Computed values

Within SevenNet-0 (machine-learned potential), a neutral Cu vacancy in ZrNi4Cu (F-43m) (24-atom cell, from the pure elements) is found to have a formation energy of 1.2 eV.
A neutral Hg-on-Mg antisite in MgCd2HgTe4 (I-42m) (40-atom cell, from the pure elements) was studied in PET-OMAD-S+D3(BJ) (machine-learned potential), where its formation energy equals 1.4 eV.